First-principles data

## Y4CuAl (space group C2/c, monoclinic)
DFT (r2SCAN) results
Al NQCC (absolute value): 9.40 MHz
highest Al NQR frequency: 2.79 MHz

## MgCuSn2P4 (space group I-4, tetragonal)
DFT (r2SCAN) results
Cu NQCC (absolute value): 3.73 MHz
highest Cu NQR frequency: 1.86 MHz
zz component of the P electric-field-gradient tensor in its principal axis system: -7.71 ×10²¹ V/m²
EFG asymmetry parameter η at the P site: 0.60

## C22H16F6O2S2 (space group P-1, triclinic)
r²SCAN+rVV10 results
S NQCC (absolute value): 47.3 MHz
highest S NQR frequency: 25.2 MHz

## CrTiV2O6 (space group R3, rhombohedral)
r²SCAN+U results
Ti NQCC (absolute value): 1.54 MHz
highest Ti NQR frequency: 0.330 MHz

## Ba4CaZr5O15 (space group P4/m, tetragonal)
DFT (r2SCAN) results
Ca NQCC (absolute value): 0.188 MHz
highest Ca NQR frequency: 0.040 MHz

## CaIr2GaAs (space group P4/nmm)
DFT (r2SCAN) results
Ga NQCC (absolute value): 13.0 MHz
highest Ga NQR frequency: 6.49 MHz
zz component of the As electric-field-gradient tensor in its principal axis system: -7.28 ×10²¹ V/m²
EFG asymmetry parameter η at the As site: 0.00
As NQCC (absolute value): 54.7 MHz
highest As NQR frequency: 27.4 MHz

## Ni2Pt9In (space group P4/mmm)
DFT (r2SCAN) results
In NQCC (absolute value): 24.9 MHz
highest In NQR frequency: 4.15 MHz

## Ca2MnSnCl8 (space group P2/m, monoclinic)
r²SCAN+U+rVV10 results
Mn NQCC (absolute value): 9.36 MHz
highest Mn NQR frequency: 2.68 MHz
zz component of the Sn electric-field-gradient tensor in its principal axis system: 3.44 ×10²¹ V/m²
EFG asymmetry parameter η at the Sn site: 0.36